Computed values

[PET-OMat-S (machine-learned potential)] W2Mo2SeSTe6 in Cm (remark: doubtful: it includes the strain energy of another functional's geometry): enthalpy of mixing ΔH_mix from the Imm2 end members WMoSTe3 and WMoSeTe3 = -0.128 meV/atom